| formula | space group | functional | depth of the n-type pinning level below the bottom of the conduction band [eV] | E_pin(p-type) − E_VBM [eV] |
|---|---|---|---|---|
| AlInCu₂Se₄ | I4̄, no. 82 | the study of doping limits (r2SCAN, against HSE06's band edges) | 0.381 | -0.13 |